NiRhPd (I4mm) / r²SCAN / heat of formation: 0.0 eV/atom
Mg(NO3)3 (Cc) / HSE / maximum magnitude of the atomic-sphere moment μ(O): 0.21 μ_B
Ca2Co5B4 (Fmmm, #69) / r²SCAN / cobalt 3d occupation number per atom: 7.9 / mean energy of the filled cobalt 3d states measured from the Fermi level: -1.87 eV / boron 2p occupation number per atom: 2.7 / mean energy of the filled boron 2p states measured from the Fermi level: -3.46 eV
CaLa3Zn3 (Cmmm) / r²SCAN / Ca 3d PDOS at EF (states/eV/Ca atom): 0.33 / La 5d PDOS at EF (states/eV/La atom): 1.07 / La 4f PDOS at EF (states/eV/La atom): 0.12 / Zn 3d PDOS at EF (states/eV/Zn atom): 0.012
NbSeCl3 (P2/c, #13) / r²SCAN+rVV10 / linear pressure coefficient of Eg: -55.6 meV/GPa / theoretical change in band gap per unit volumetric strain: 0.90 eV / theoretical direct-gap volume deformation potential aV: 0.76 eV / bulk modulus of elasticity: 16.2 GPa
Ca4Ag2O (I4/mmm) / r²SCAN / heat of formation: -1.0 eV/atom
HfP2O6Cl2 (P-3m1, #164) / r²SCAN+rVV10 / conduction-band density-of-states effective mass: 2.6 m0 / NC (300 K): 1.1e+20 cm⁻³ / energy offset of the second conduction band from the first: 0.50 eV / hole effective mass mp*: 7.7 m0 / mdh*: 14 m0 / effective valence band density of states (300 K): 1.3e+21 cm⁻³
Y2VCoSi2C (Cm, #8) / r²SCAN / cell volume per atom: 16 Å3/atom